Simulation summary

LDA (VWN) run on β-Sn (I41/amd) finished: electronic density of states near the Fermi level (within about 0.2 eV) = 0.485 states/eV per atom, avg. Fermi velocity v_F = 12.49 10⁵ m/s
LDA run on PbSnSe2Te (R3m) finished: electronic density of states near the Fermi level (within about 0.2 eV) = 0.414 states/eV per atom
r2SCAN run on (100)-oriented MnFe5 surface (P2/m), 9.6 Å thick film finished: electronic density of states near the Fermi level (within about 0.2 eV) = 0.735 states/eV per atom, spin polarization near E_F = -32.05 %, max. atomic spin moment m_s = 3.019 μ_B
LDA run on Sr2N (R-3m), (11-20) surface, 5.7 Å film finished: electronic density of states near the Fermi level (within about 0.2 eV) = 0.628 states/eV per atom
LDA run on (110)-oriented Ni3Ga2Sb2 surface (C2/m), 3.6 Å thick film finished: electronic density of states near the Fermi level (within about 0.2 eV) = 0.599 states/eV per atom
PBEsol run on (101)-oriented Co2NiSi6 surface (I4/mmm), 3.7 Å thick film finished: electronic density of states near the Fermi level (within about 0.2 eV) = 0.486 states/eV per atom
PBEsol run on (110)-oriented L10 iron platinum surface, 7.6 Å thick film finished: electronic density of states near the Fermi level (within about 0.2 eV) = 1.093 states/eV per atom, max. atomic spin moment m_s = 3.080 μ_B
PBEsol run on Mn (Fm-3m), (110) surface, 5.0 Å film (remark: doubtful) finished: electronic density of states near the Fermi level (within about 0.2 eV) = 2.078 states/eV per atom
LDA run on (001)-oriented PdTeSe surface (C2/m), 17.3 Å thick film finished: electronic density of states near the Fermi level (within about 0.2 eV) = 0.359 states/eV per atom
PBEsol run on (100)-oriented MnP-type platinum silicide surface, 8.4 Å thick film finished: electronic density of states near the Fermi level (within about 0.2 eV) = 0.357 states/eV per atom
PBE+D3(BJ) run on (110)-oriented rocksalt lutetium monosulfide surface (Fm-3m), 11.3 Å thick film (remark: doubtful) finished: electronic density of states near the Fermi level (within about 0.2 eV) = 0.466 states/eV per atom
r2SCAN run on (10-10)-oriented Ta2NbC3 surface (P-3m1), 5.4 Å thick film finished: electronic density of states near the Fermi level (within about 0.2 eV) = 0.314 states/eV per atom
r2SCAN run on MnP-type NiSi (Pnma), (001) surface, 5.5 Å film finished: electronic density of states near the Fermi level (within about 0.2 eV) = 0.566 states/eV per atom
PBE+D3(BJ) run on BaSi2 (barium disilicide) (P6/mmm), (11-20) surface plane, 8.2 Å thick film (remark: doubtful) finished: electronic density of states near the Fermi level (within about 0.2 eV) = 0.391 states/eV per atom
optB86b-vdW run on L12 MnZn3 (Pm-3m) (remark: not the ground state) finished: electronic density of states near the Fermi level (within about 0.2 eV) = 0.592 states/eV per atom, avg. Fermi velocity v_F = 4.691 10⁵ m/s, spin polarization near E_F = -26.20 %, max. atomic spin moment m_s = 2.780 μ_B; vs expt.: MnZn3 (α): ordered moment 2.5 μB (for Mn, neutron diffraction)
WC run on InAlNSb (P3m1) finished: electronic density of states near the Fermi level (within about 0.2 eV) = 0.230 states/eV per atom